TiTaAl6 (Cmmm), Mg substituting for Ti, 1 in 4
functional: PET-MAD-S 1.6 (machine-learned potential)
substitution energy: 2.37 eV

6H-Ta2Ba4O9 (P63/m, #176), Ti replacing Ta (TiTa), substitution level 1/4
functional: PBEsol
substitution energy: 2.24 eV

NbTaAsP (Imm2, #44), Si replacing As (SiAs), substitution level 1/9
functional: r2SCAN
remark: doubtful: it includes the strain energy of another functional's geometry
substitution energy: 0.91 eV

GaIn3As4 (R3m, #160), Sb replacing As (SbAs) (site 4 of 4), substitution level 1/16
functional: PBEsol
substitution energy: 0.57 eV

Ti2ZrHfSi8 (Cm, #8), Nb replacing Ti (NbTi), substitution level 1/4
functional: r2SCAN+SOC
remark: doubtful: it includes the strain energy of another functional's geometry
substitution energy: 0.46 eV

AlMg2N2I (I-4m2, #119), Ga replacing Mg (GaMg) (4-fold site), substitution level 1/10
functional: PBEsol
substitution energy: 2.08 eV

BiSb3S3Te3, Sn replacing Sb (SnSb) (site 2 of 3) in a sheet, substitution level 1/6
functional: LAK
remark: doubtful: it includes the strain energy of another functional's geometry
substitution energy: -0.11 eV

LiPd2Cu (Fm-3m), Fe substituting for Pd, 1 in 16
functional: r2SCAN+rVV10
remark: doubtful: it includes the strain energy of another functional's geometry
substitution energy: 0.96 eV

GeBi2Te4, Cd replacing Bi (CdBi) (site 2 of 2) in a sheet, substitution level 1/8
functional: r2SCAN
remark: doubtful: it includes the strain energy of another functional's geometry
substitution energy: -0.10 eV

6H-zinc selenide, In replacing Zn (InZn) (site 1 of 3), substitution level 1/18
functional: PET-OMat-S (machine-learned potential)
substitution energy: 1.07 eV

Pd2LaGe2 (I4/mmm, #139), Zr replacing La (ZrLa), substitution level 1/5
functional: rev-vdW-DF2
substitution energy: 1.77 eV

WReO6 (Fm-3m), Nb substituting for W, 1 in 4
functional: PET-MAD-S 1.6 (machine-learned potential)
substitution energy: -1.15 eV

BiSbTe2 (P3m1, #156), Pb replacing Sb (PbSb) (site 3 of 3), substitution level 1/9
functional: MACE-MPA-0+D3(BJ) (machine-learned potential)
substitution energy: 0.22 eV

WNbSe4 (P-6m2, #187), Sb replacing W (SbW), substitution level 1/4
functional: LDA
remark: doubtful: it includes the strain energy of another functional's geometry
substitution energy: 3.50 eV

Ti2ZrPb3O9 (Cmm2, #35), Al replacing Ti (AlTi), substitution level 1/4
functional: PBEsol
remark: doubtful: it includes the strain energy of another functional's geometry
substitution energy: 3.06 eV

Pt2GeSi (Pmc21, #26), Cu replacing Pt (CuPt) (next to 4 Ge, 4 Pt and 2 Si), substitution level 1/16
functional: r2SCAN
remark: doubtful: it includes the strain energy of another functional's geometry
substitution energy: 1.39 eV

Ga4In2P5As (P1, #1), Hf replacing In (HfIn) (next to 1 As and 3 P), substitution level 1/4
functional: PBE
remark: doubtful: it includes the strain energy of another functional's geometry
substitution energy: 0.10 eV

Hf2Sn2S7Te (Cm), Zr substituting for Hf, 1 in 4
functional: r2SCAN
substitution energy: 0.04 eV

TaVC2 (R-3m, #166), Nb replacing Ta (Nb_Ta), substitution level 1/7
functional: r2SCAN
remark: doubtful: it includes the strain energy of another functional's geometry
substitution energy: 0.33 eV

Zn5Mg2O7 (R3m, #160), Ga replacing Zn (GaZn) (site 5 of 5), substitution level 1/15
functional: PBE
substitution energy: -0.04 eV

HfSn2SiO8 (C2/m), Ge substituting for Sn, 1 in 6
functional: MACE-MPA-0 (machine-learned potential)
substitution energy: 0.16 eV

MoReS2Te2 (Imm2), Bi substituting for Re, 1 in 4
functional: r2SCAN
substitution energy: 2.22 eV

ZnHgSe2 (R3m, #160), In replacing Hg (InHg), -1% (0001) biaxial strain ({111} of the parent cubic lattice), 1 out of 7 replaced
functional: PBEsol
remark: doubtful
substitution energy: -0.08 eV

Ga6PAs5 (P3m1, #156), Be replacing Ga (BeGa) (site 4 of 6), substitution level 1/18
functional: PET-OMat-S+D3(BJ) (machine-learned potential)
substitution energy: 0.59 eV